First-principles data

the aqueous cleavage of the Si-Sb bond of Si(OH)3-SbH2 (a cluster model of antimony-doped silicon) by F⁻, 3 further explicit waters, etchant at 1 mol/L, associative path | ωB97M-V/SMD//B3LYP-D4 (remark: this method missed its lab check) | electronic energy of the reactant complex relative to the separated reactants: -58.3 kJ/mol | electronic energy of the first transition state relative to the separated reactants (Si-F forms): -41.7 kJ/mol | electronic energy of the first intermediate relative to the separated reactants (adduct): -61.3 kJ/mol | electronic energy of the second intermediate relative to the separated reactants (with the bond broken and a new group on the center): -90.5 kJ/mol | electronic energy of the third transition state relative to the separated reactants (H transfer): -48.4 kJ/mol | electronic energy of the product complex relative to the separated reactants: -119.9 kJ/mol
the aqueous cleavage of the Si-O bond of Si(OSiH3)(OH)F-OSiH3 (a cluster model of SiO2) by OH⁻ with N(CH3)4⁺, 3 further explicit waters, etchant at 1 mol/L, its parts already together, associative path | ωB97M-V/SMD//B3LYP-D4 (remark: this method missed its lab check) | electronic energy of the reactant complex relative to the separated reactants: -103.5 kJ/mol | electronic energy of the first transition state relative to the separated reactants (Si-O forms and 2 H transfers): -56.3 kJ/mol | electronic energy of the intermediate relative to the separated reactants (adduct): -118.4 kJ/mol | electronic energy of the second transition state relative to the separated reactants (Si-O breaks): -78.2 kJ/mol | electronic energy of the product complex relative to the separated reactants: -105.0 kJ/mol
cleavage of the Si–N bond of the silicon nitride cluster model SiF₃-N(SiH₃)₂ by HF in aqueous solution, associative pathway, 4 additional explicit waters, etchant concentration 1 mol/L | ωB97M-V/SMD//B3LYP-D4 (remark: this method missed its lab check) | electronic energy of the reactant complex relative to the separated reactants: -25.4 kJ/mol | electronic energy of the first transition state relative to the separated reactants (Si-F forms and H transfer): -31.7 kJ/mol | electronic energy of the first intermediate relative to the separated reactants (adduct): -78.2 kJ/mol | electronic energy of the second transition state relative to the separated reactants (H transfer): -40.7 kJ/mol | electronic energy of the second intermediate relative to the separated reactants (adduct): -64.1 kJ/mol | electronic energy of the third transition state relative to the separated reactants (Si-O forms): -55.8 kJ/mol
the aqueous oxidation of the Ge-Ge bond of Ge(OGeH3)3-GeH3 (a cluster model of germanium under its native oxide) by HO2⁻, 3 further explicit waters, etchant at 1 mol/L, multistep oxidation | ωB97M-V/SMD//B3LYP-D4 (remark: this method missed its lab check) | electronic energy of the reactant complex relative to the separated reactants: -44.0 kJ/mol | electronic energy of the first transition state relative to the separated reactants (Ge-O forms): -41.8 kJ/mol | electronic energy of the intermediate relative to the separated reactants (adduct): -68.9 kJ/mol | electronic energy of the product complex relative to the separated reactants: -428.2 kJ/mol
the aqueous cleavage of the Si-Br bond of Si(SiH3)3-Br (a cluster model of silicon after a halogen's etch) by water, 6 further explicit waters, in pure water, associative path | ωB97M-V/SMD//B3LYP-D4 (remark: this method missed its lab check) | electronic energy of the reactant complex relative to the separated reactants: -31.0 kJ/mol | electronic energy of the intermediate relative to the separated reactants (adduct): -50.1 kJ/mol | electronic energy of the second transition state relative to the separated reactants (Si-Br breaks and H transfer): -47.3 kJ/mol | electronic energy of the product complex relative to the separated reactants: -65.9 kJ/mol
the aqueous cleavage of the Ge-Ge bond of Ge(GeH3)3-GeH3 (a cluster model of germanium) by OH⁻ with N(CH3)4⁺, 3 further explicit waters, etchant at 1 mol/L, its parts already together, direct path with no adduct | ωB97M-V/SMD//B3LYP-D4 (remark: this method missed its lab check) | electronic energy of the reactant complex relative to the separated reactants: -33.5 kJ/mol | electronic energy of the intermediate relative to the separated reactants (with the bond broken and a new group on the center): 19.9 kJ/mol | electronic energy of the second transition state relative to the separated reactants (H transfer): 57.8 kJ/mol | electronic energy of the product complex relative to the separated reactants: -8.9 kJ/mol
cleavage of the Si–O bond of Si(OH)₃-OH by F⁻ in water, associative pathway, 2 additional explicit waters, etchant concentration 1 mol/L | ωB97M-V/SMD//B3LYP-D4 (remark: this method missed its lab check) | electronic energy of the reactant complex relative to the separated reactants: -68.2 kJ/mol | electronic energy of the first transition state relative to the separated reactants (Si-F forms): -41.3 kJ/mol | electronic energy of the intermediate relative to the separated reactants (adduct): -58.4 kJ/mol | electronic energy of the second transition state relative to the separated reactants (Si-O breaks and H transfer): -0.5 kJ/mol | electronic energy of the product complex relative to the separated reactants: -44.6 kJ/mol
hydrolysis of the Si–O bond in the SiO₂ cluster model Si(OH)F₂-OSiH₃ by H2O in aqueous solution, neat H₂O, associative path, 6 added explicit H₂O | ωB97M-V/SMD//B3LYP-D4 (remark: this method missed its lab check) | electronic energy of the reactant complex relative to the separated reactants: -41.8 kJ/mol | electronic energy of the first transition state relative to the separated reactants (Si-O forms): -34.8 kJ/mol | electronic energy of the first intermediate relative to the separated reactants (adduct): -46.9 kJ/mol | electronic energy of the second transition state relative to the separated reactants (H transfer): -39.0 kJ/mol | electronic energy of the second intermediate relative to the separated reactants (adduct): -48.9 kJ/mol | electronic energy of the third transition state relative to the separated reactants (Si-O breaks and H transfer): -24.2 kJ/mol
cleavage of the Si–N bond in the silicon nitride model cluster Si(NHSiH₃)(NH₂)₂-NHSiH₃ by aqueous OH⁻ in the presence of N(CH₃)₄⁺, associative route in 1 M pre-associated etchant with 3 extra explicit solvent waters | ωB97M-V/SMD//B3LYP-D4 (remark: this method missed its lab check) | electronic energy of the reactant complex relative to the separated reactants: -45.5 kJ/mol | electronic energy of the first transition state relative to the separated reactants (Si-O forms): -17.5 kJ/mol | electronic energy of the first intermediate relative to the separated reactants (adduct): -54.8 kJ/mol | electronic energy of the second transition state relative to the separated reactants (H transfer): -17.4 kJ/mol | electronic energy of the second intermediate relative to the separated reactants (adduct): -23.0 kJ/mol | electronic energy of the third intermediate relative to the separated reactants (adduct): -34.7 kJ/mol
InF₂(H₂O)–NHIn(OH)₂(H₂O) + H₃O⁺(aq) (In–N acid hydrolysis, InN cluster model), explicit solvation by 3 extra waters, 1 molar etchant, hydrolytic mechanism | ωB97M-V/SMD//B3LYP-D4 (remark: this method missed its lab check; includes the metal's uptake of water; the metal may hold too few waters; forms with a further bridge, which can be much lower, were left out) | electronic energy of the reactant complex relative to the separated reactants: -172.7 kJ/mol | electronic energy of the transition state relative to the separated reactants (In-N breaks and H transfer): -82.7 kJ/mol | electronic energy of the product complex relative to the separated reactants: -171.3 kJ/mol
Si–N bond-breaking reaction between HF₂⁻ and a cluster mimicking silicon nitride (Si(OH)₃-NHSiH₃) under aqueous conditions, associative pathway, 2 additional explicit waters, etchant concentration 1 mol/L | ωB97M-V/SMD//B3LYP-D4 (remark: this method missed its lab check) | electronic energy of the reactant complex relative to the separated reactants: -50.7 kJ/mol | electronic energy of the first transition state relative to the separated reactants (Si-F forms): -21.0 kJ/mol | electronic energy of the first intermediate relative to the separated reactants (adduct): -40.6 kJ/mol | electronic energy of the second transition state relative to the separated reactants (2 H transfers): -5.1 kJ/mol | electronic energy of the second intermediate relative to the separated reactants (adduct): -74.1 kJ/mol | electronic energy of the third transition state relative to the separated reactants (Si-N breaks): -62.7 kJ/mol
aqueous cleavage of the Si-H bond of Si(OSiH3)3-H (a cluster model of silicon's native oxide) by HF with acetic acid, associative route in 1 M pre-associated etchant with 3 extra explicit solvent waters | ωB97M-V/SMD//B3LYP-D4 (remark: this method missed its lab check) | electronic energy of the reactant complex relative to the separated reactants: -32.3 kJ/mol
the aqueous oxidation of the Ge-H bond of GeH2(SiH3)-H (a cluster model of SiGe) by peracetic acid with HF, 3 further explicit waters, etchant at 1 mol/L, its parts already together, one-step oxidation | ωB97M-V/SMD//B3LYP-D4 (remark: this method missed its lab check) | electronic energy of the reactant complex relative to the separated reactants: -21.4 kJ/mol | electronic energy of the product complex relative to the separated reactants: -409.9 kJ/mol
aqueous-phase Si–N bond scission by HF + H₃O⁺ in the SiCN model cluster SiF₃-N(CH₃)₂, associative route in 1 M pre-associated etchant with 3 extra explicit solvent waters | ωB97M-V/SMD//B3LYP-D4 (remark: this method missed its lab check) | electronic energy of the reactant complex relative to the separated reactants: -30.4 kJ/mol | electronic energy of the first transition state relative to the separated reactants (Si-F forms and 2 H transfers): -30.7 kJ/mol | electronic energy of the first intermediate relative to the separated reactants (adduct): -143.7 kJ/mol | electronic energy of the second transition state relative to the separated reactants (Si-O forms): -125.7 kJ/mol | electronic energy of the second intermediate relative to the separated reactants (adduct): -165.9 kJ/mol | electronic energy of the third transition state relative to the separated reactants (Si-N breaks and H transfer): -83.0 kJ/mol
the aqueous cleavage of the Ge-O bond of Ge(OH)3-OGe(OH)3 (a cluster model of GeO2) by water, 2 further explicit waters, in pure water, associative path | ωB97M-V/SMD//B3LYP-D4 (remark: this method missed its lab check) | electronic energy of the reactant complex relative to the separated reactants: -64.4 kJ/mol | electronic energy of the first transition state relative to the separated reactants (Ge-O forms): -35.7 kJ/mol | electronic energy of the first intermediate relative to the separated reactants (adduct): -46.7 kJ/mol | electronic energy of the second transition state relative to the separated reactants (2 H transfers): -12.6 kJ/mol | electronic energy of the second intermediate relative to the separated reactants (adduct): -18.2 kJ/mol | electronic energy of the third transition state relative to the separated reactants (Ge-O breaks and 2 H transfers): -8.3 kJ/mol
oxidation by aqueous ClO⁻ of the Si-Si bond at a (100)-like Si(OH)F-Si edge site of the H-terminated Si10 cage model of silicon, reactants plus 3 explicit H2O, etchant conc. 1 M, multistep oxidative route | ωB97M-V/SMD//B3LYP-D4 (remark: this method missed its lab check) | electronic energy of the reactant complex relative to the separated reactants: -60.2 kJ/mol | electronic energy of the intermediate relative to the separated reactants (adduct): -81.6 kJ/mol | electronic energy of the second transition state relative to the separated reactants (Si-O forms, Si-Si breaks and O-Cl breaks): -63.8 kJ/mol | electronic energy of the product complex relative to the separated reactants: -556.1 kJ/mol